Task: estimate the r2SCAN+rVV10 result for a surface Ru atom (bonded to 9 Ru, and to Si of the adsorbate; 0.1 Å below the adsorbate-free surface's top heavy atom) beside reacted Si2Cl6 (split into ClSi (on Ru), 3 × Cl (on Ru) and Cl2Si (on Ru)) on bare Ru(0001) surface (surface coverage 0.99 nm⁻²) (remark: other products may be lower).
Answer: shortest bond length Ru-Ru 2.54 Å, longest bond length Ru-Ru 2.75 Å and bond length Ru-Si (to the adsorbate) 2.25 Å